First-principles data

Formula  Symmetry  Method  Remark  Calculated bandgap energy [eV]  experimental value
wurtzite BSb  -  HSE06  -  1.35  -
TaNbSiTe$_4$  P2$_1$/c, No. 14  HSE06  -  0.28  -
Au$_2$SbAsTe$_2$  P2$_1$, No. 4  r²SCAN+rVV10  -  0.57  -
HgSiO$_3$  I$\bar{4}$, No. 82  r²SCAN0  -  5.96  -
Ni3IrZn4  P4/mmm  r²SCAN  -  0.00  -
Ba$_2$Se$_7$O$_{16}$  P1, No. 1  HSE06  -  4.56  -
PrTa$_2$Si$_2$C  P4/mmm, No. 123  r²SCAN  4f levels left out  0.00  -
CsSnBi  Cmc21  HSE06  -  0.30  -
ordered W$_{0.75}$Mo$_{0.25}$Te$_2$  P6$_3$/mmc, No. 194  HSE06  -  1.24  -
NOF  Pnma, No. 62  HSE06  -  4.67  -
ordered Hf$_{0.5}$Ti$_{0.5}$O  Imm2, No. 44  r²SCAN+U  -  0.11  -
RhSbSe  P2$_1$3, No. 198  HSE06  -  1.21  -
GeSiBr  P6$_3$/mmc, No. 194  r²SCAN  -  1.02  -
ordered K$_{0.5}$Na$_{0.5}$AlTe$_2$  P4/mcc, No. 124  HSE06  -  2.16  -
TlAgBi$_2$SnS$_5$  R3m, No. 160  r²SCAN+rVV10  -  0.61  -
Ba$_{16}$GeO$_{17}$  P2$_1$/m, No. 11  DD-r²SCANH with spin-orbit coupling  -  2.38  -
Ga4As4H4IBr3  Pm  r²SCAN+rVV10  -  1.00  -
Mg$_2$AlC  R$\bar{3}$m, No. 166  r²SCAN  -  0.00  -
orthorhombic CuBa2TeO6  Cmc21  r²SCAN+U  -  2.01  -
CaWON$_2$  P3$_2$, No. 145  HSE06  -  2.16  -
rock-salt PbTe  Fm-3m  HSE06+D3  -  1.02  band gap 0.31 eV (direct)
B3 MgTe  -  HSE06  -  3.28  band gap 3.4 eV (zincblende, direct, low temperature)
HgO  P4$_1$, No. 76  HSE06  -  2.67  HgO (montroydite, Pnma): band gap 1.9 eV
BaY$_2$ZnTe$_5$  I4/mcm, No. 140  HSE06  -  0.57  -